Calculated properties

GGA-PBEsol gives the V_O× defect (next to 3 In and 1 Mg) in InGaMgO₄ in R3m (pure-element reservoirs, 28-atom supercell) a defect formation energy of 4.6 eV.

LDA+U gives W₂CrMoO₁₂ in Cm a calculated band gap of 1.2 eV.

GGA-PBEsol predicts that a Mg₃Sc(1 1 1) slab in Pm3̄m (5.2 Å slab) has a surface energy of 0.9 J/m².

r²SCAN predicts that TiNbRu₄Al₂ in R3̄m (remark: doubtful) has a density of states within about 0.4 eV of the Fermi level of 0.457 states/eV per atom.

Experimentally, SnS2 (P-3m1) has an electron affinity of 4.16 eV (single crystal, 300 K, slight surface contamination, possible band bending, XPS and IPES). rSCAN predicts that a 2D form of 4H-SnS₂ (3L) has an electron affinity of 5.3 eV.

GGA-PBE gives the (010) surface of TiSi in Cmmm (12.4 Å film) a work function of 3.6 eV.

r²SCAN gives the V_Zr× defect (site 1 of 2) in ordered Hf₀.₄Zr₀.₆N in C2/m (pure-element reservoirs, 30-atom supercell) a defect formation energy of 2.0 eV.

PET-OMAD-S (machine-learned potential) gives the V_Ge× defect (site 1 of 3) in ordered WGe₀.₇₅Si₁.₂₅ in Cm (pure-element reservoirs, 36-atom supercell) a defect formation energy of 1.5 eV.

Experimentally, TiO2 (brookite, Pbca) has a mean surface energy of 1 J/m² (calorimetry). PBE+U predicts that a (0 1 0) slab of brookite (TiO₂) (9.2 Å slab) (remark: doubtful: it includes the strain energy of another functional's geometry) has a surface energy of 1.2 J/m².

SCAN gives the V_Ti× defect (site 3 of 3) in ordered Hf₀.₂₅Ti₀.₇₅O₂ in P2 (pure-element reservoirs, 24-atom supercell) (remark: doubtful: it includes the strain energy of another functional's geometry) a defect formation energy of 17.8 eV.

GGA-PBEsol gives the (010) surface of SnSiO4 in Cmmm (12.9 Å film) an ionization potential of 7.3 eV.

HSE06 predicts that a 2D form of PbSiCTe (remark: doubtful) has an electron affinity of 3.6 eV.

r²SCAN gives Hg9Zn9P2S16 in Cm (far pair) a shortest distance between the two P atoms of 7.046 Å.

PW91 predicts that the Al_C defect in CsCNS in Pnma (1 out of 8) has a calculated widest gap near the Fermi level of 1.982 eV and a calculated gap between filled and empty levels of 0.605 eV.

GGA-PBEsol predicts that the V_Ge× defect in ordered Ge₀.₅Si₀.₅O₂ in P2₁ (supercell of 24 atoms) has a net spin moment of the cell of 4 μB and a largest spin moment on one atom of 0.755 μB.

GGA-PBEsol predicts that a TiSb₂(1 0 1) slab in I4/mcm (10.8 Å slab) has a surface energy of 1.1 J/m².

Experimentally, the (111) surface of SrF2 (Fm-3m) has a surface energy of 0.43 J/m² (single crystal, (111) face, cleavage). rSCAN predicts that a (1 1 1) slab of strontiofluorite (SrF₂) (13.5 Å slab) (remark: doubtful: it includes the strain energy of another functional's geometry) has a surface energy of 0.5 J/m².

r²SCAN gives a FeB-type ZrSi(0 1 0) slab (3.8 Å slab) (remark: doubtful: it includes the strain energy of another functional's geometry) a surface energy of 1.9 J/m².

GGA-PBE gives SnGe2SiO8 in P2/m a calculated band gap of 1.8 eV.

LDA predicts that the V_I× defect in marshite (CuI) (32-site supercell, μ_I at the I-rich limit) has a defect formation energy of 3.0 eV.

r²SCAN predicts that the Al_C defect (next to 1 C) in Si₃C₅ in P4̄3m (1 out of 40) has a calculated widest gap near the Fermi level of 0.212 eV and a calculated gap between filled and empty levels of 0.000 eV.

LDA predicts that a Heusler Co₂ZnGe(1 1 0) slab (4.0 Å slab) has a density of states within about 0.2 eV of the Fermi level of 1.432 states/eV per atom.

PET-OMat-S (machine-learned potential) gives the V_Se× defect (next to 4 Cd) in Mg₃Cd₅Se₂Te₆ in R3m (pure-element reservoirs, 48-atom supercell) a defect formation energy of 2.5 eV.

HSE06@PBE predicts that the (010) surface of MgSiSb2 in Pna21 (13.5 Å film) has an ionization potential of 5.2 eV.